{"formula": "NH3 adsorbed on bare Co(0001)", "case": "coverage 1.19 per nm², intact", "xc": "r2SCAN+rVV10", "length of the shortest adsorbate-to-surface N-Co bond [Å]": 2.09, "largest adsorption-induced change in N-H bond length [Å]": 0.003}